1. zinc-blende GaAs (space group F-43m), interstitial Fe, charge +2, spin 2, about C3v symmetry: DD-PBE0 on HSE06 geometries total arsenic spin population 0.68 electrons, total iron spin population 3.15 electrons, total gallium spin population 0.18 electrons
2. diamond-cubic Ge, As-vacancy complex, at the measured lattice, charge 0, spin 1/2, about Cs symmetry: PBEsol on HSE06 geometries (remark: probably depends on the cell's size; sensitive to the k-mesh) total arsenic spin population 0.01 electrons, total germanium spin population 0.99 electrons
3. 4H-SiC (space group P63mc), As on Si's site next to vanadium (V, which isn't a vacancy) on Si's site, 4H polytype, charge 0, spin 1, on the hexagonal site of Si and the quasi-cubic site of Si, about Cs symmetry: r²SCAN on HSE06 geometries total arsenic spin population 0.02 electrons, total carbon spin population 0.04 electrons, total silicon spin population 0.14 electrons, total vanadium spin population 1.80 electrons